Simulation summary

When aluminum at the iron position in monoclinic Ir4Fe in #12 (site fraction 1/6) is calculated with r²SCAN, the energy of substitution is -1.25 eV.
When the (010) surface of SrMgH4 in Cmc21 (13.3 Å film) is calculated with r2SCAN+rVV10, the VBM depth below vacuum is 5.14 eV.
When monoclinic Al2Ga4As3P3 in #5 is calculated with LDA, the mh* (harmonic average over directions) is 0.196 mₑ and the mixing energy relative to Ga2AlP3 and Ga2AlAs3 in the I-4m2 structure is 3.674 meV atom⁻¹.
When phosphorus at the oxygen position in hexagonal AlBaBO3F2 in #190 (site fraction 1/18) is calculated with RS-DDH, the calculated HOMO-LUMO energy gap ΔEHL is 4.067 eV, the net spin magnetic moment per cell is 1 μB and the largest local magnetic moment (spin contribution) is 0.285 μB.
When a neutral interstitial carbon atom in rhombohedral Cu2YMg4 in #166 (cell size N_atoms = 28) is calculated with r²SCAN, the greatest distance moved by any host atom is 0.340 Å.
When orthorhombic InAgTeSe in #24 is calculated with PET-MAD-S 1.6+D3(BJ) (machine-learned potential), the ΘD (elastic) is 157.7 K.
When copper at the zinc position in monoclinic ZnAg4 in #12 (site fraction 1/7) is calculated with HSE, the D(E) averaged from about 0.4 eV below to about 0.4 eV above EF is 0.234 states/eV per atom.
We ran r²SCAN on arsenic at the sulfur position (next to 2 Ac and 1 Y) in monoclinic YAcCs2S4 in #10 (site fraction 1/16) and found that its net spin magnetic moment per cell is 1 μB.
When the (100) surface plane of tetragonal Cu4Ti in #87 (5.8 Å thin film) is calculated with LDA, the work function is 4.78 eV.
We ran r2SCAN+SOC on a neutral selenium vacancy (site 2 of 2) in monoclinic Cd2PbSe3 in #15 (36-atom supercell, elemental reference states) (remark: doubtful: it includes the strain energy of another functional's geometry) and found that its formation energy is 2.39 eV.
We ran OFR2 on neutral antisite titanium on the germanium sublattice in cubic Ti3Ge in #223 (Ge-rich environment, 32 atoms per supercell) (remark: doubtful: it includes the strain energy of another functional's geometry) and found that its formation energy is 2.35 eV.
We ran TM on NiPSe3 in R-3 (remark: not the ground state) and found that its magnetization M is 0.40 μ_B/atom.